Calculations on B at the Ge position (site 3 of 6) in Ge6SiC [P3m1, #156] (1 in every 24 substituted) with DFT-r2SCAN yield a ΔE_sub of 0.3 eV. With PET-MAD-S 1.6 (machine-learned potential), we obtain for Bi at the Te position (site 2 of 3) in Pt4Te7S [P3, #143] (1 in every 21 substituted) (remark: doubtful: it includes the strain energy of another functional's geometry) a ΔE_sub of 0.0 eV. Calculations on P substituting for Sn in antiperovskite Sr3SnO [Pm-3m] (1 in 7) with PET-OMat-S (machine-learned potential) yield a ΔE_sub of 0.3 eV. With SevenNet-l3i5 (machine-learned potential), we obtain for a substitutional vanadium dopant in W (tungsten) (1 in every 32 substituted) a ΔE_sub of -0.4 eV. Calculations on Ti substituting for Nb in LiZnNbO4 [P4122] (1 in 4) with DFT-PBEsol yield a ΔE_sub of 1.5 eV. With DFT-PBEsol, we obtain for Ge at the Al position (site 2 of 3) in Al5Ni2 [R-3m, #166] (1 in every 20 substituted) a ΔE_sub of 0.2 eV. Calculations on Sn at the Sb position (site 3 of 4) in Ge2Sb4SeTe7 [P1, #1] (1 in every 8 substituted) with SevenNet-l3i5 (machine-learned potential) (remark: doubtful: it includes the strain energy of another functional's geometry) yield a ΔE_sub of -0.2 eV. Calculations on As at the Si position (next to 3 Co, 1 Ni and 6 Si) in Ni2CoSi6 [P-3m1, #164] (1 in every 24 substituted) with DFT-PBE (remark: doubtful: it includes the strain energy of another functional's geometry) yield a ΔE_sub of 1.0 eV. With revPBE+D3(BJ), we obtain for Cu at the Zn position in Sn2ZnMgO6 [R3, #146] (1 in every 4 substituted) (remark: doubtful: it includes the strain energy of another functional's geometry) a ΔE_sub of 2.5 eV. With DFT-PBEsol, we obtain for Hf at the In position in Ga2InAsSb2 [I-4m2, #119] (1 in every 5 substituted) (remark: doubtful) a ΔE_sub of 1.0 eV. Calculations on N substituting for O (site 5 of 5) in WReO6 [Pmma] (1 in 24) with DFT-r2SCAN (remark: doubtful: it includes the strain energy of another functional's geometry) yield a ΔE_sub of 4.2 eV. With DFT-r2SCAN, we obtain for As at the S position (next to 3 Zr) in VZrS4 [P-6m2, #187] ((0001)-oriented, in-plane biaxial strain of +1%, 1 of 16 sites doped) (remark: doubtful: it includes the strain energy of another functional's geometry) a ΔE_sub of 2.8 eV. Calculations on Ge at the Sn position in SnCu2Ag [Pmn2_1, #31] (1 in every 8 substituted) with PET-OMat-S (machine-learned potential) yield a ΔE_sub of 0.2 eV. With DFT-r2SCAN, we obtain for Sr substituting for Rb in RbZn4As3 [P4/mmm] (1 in 4) a ΔE_sub of -0.2 eV. Calculations on Si substituting for Ga (site 4 of 4) in Ga2SeS [P3m1] (1 in 16) with PBE+D3(BJ) yield a ΔE_sub of 1.6 eV. With DFT (LDA), we obtain for As substituting for S in MoSTe [P-3m1] (under -0.8% of biaxial strain in the (0001) plane (on the ordered crystal's own axes), 1 in 8) (remark: doubtful: it includes the strain energy of another functional's geometry) a ΔE_sub of 1.6 eV.